Simulation summary

monoclinic InAl3O6 (Cm) | SCAN (remark: doubtful: it includes the strain energy of another functional's geometry) | ΔHf -2.95 eV/atom
orthorhombic SnGe2N4 (Imma) | PET-OMAD-S (machine-learned potential) | ΔHf 0.00 eV/atom